| Formula | Space group | Functional | Result | observed |
|---|---|---|---|---|
| ZnBe3Te4 | I-42m | HSE06 | computed least direct gap 2.75 eV; computed band gap with spin-orbit coupling 2.44 eV | - |
| gadolinium gold telluride GdAuTe2 | P3m1 | HSE06 | computed least direct gap 0.98 eV | - |
| As2Ge2Se5 | P-3m1 | HSE06 | computed least direct gap 0.60 eV; computed band gap with spin-orbit coupling 0.53 eV | - |
| As2BaNb2O11 | R-3m | HSE06 | computed least direct gap 3.65 eV; computed band gap with spin-orbit coupling 3.62 eV | - |
| copper aluminum telluride CuAlTe2 | I-42d | HSE06 | computed least direct gap 2.20 eV | band gap 2.06 eV (approximate) |
| SeI3 | C2/m | HSE06 | computed least direct gap 2.11 eV | - |
| Al2CaS2Se2 | Cccm | HSE06 | computed least direct gap 4.44 eV; computed band gap with spin-orbit coupling 4.29 eV | - |
| juangodoyite C2CuNa2O6 | P21/c | HSE06 | computed least direct gap 4.30 eV | - |
| chromium oxide Cr8O21 | P-1 | HSE06 | computed least direct gap 2.59 eV | - |
| AgCsO6P2 | P21/c | HSE06 | computed least direct gap 4.82 eV; density 3.87 g/cm³; energy above competing phases -10 meV/atom | - |
| Cu(CO3)(OH) | P63/m | HSE06 | computed least direct gap 1.58 eV | - |
| barium zinc molybdenum oxide Ba2ZnMoO6 | Fm-3m | HSE06 | computed least direct gap 3.68 eV; computed band gap with spin-orbit coupling 3.62 eV | - |